Calculated properties

HfO2 in non-crystalline form, reaction Hf-O + NH3 → Hf-NH2 + H-O of one molecule with one Hf-O bond, at one 3.55 Å bond picked for a low transition state, with the attacked Hf bonded to 6 O, and the leaving O to 3 Hf at angles of 85°, 95° and 126° to the bond; r2SCAN+rVV10 (remark: this method missed its lab check on reaction energies; a learned potential made the glass; other bonds change too; the search is unsure in glasses with a metal; the attacked bond doesn't fully break; counted from a lower form of the glass); ΔG of reaction at 25 °C, 1 bar per gas: 0.87 eV; ΔG of reaction at 400 °C, 1 bar per gas: 1.52 eV; ΔG of reaction at 900 °C, 1 bar per gas: 2.36 eV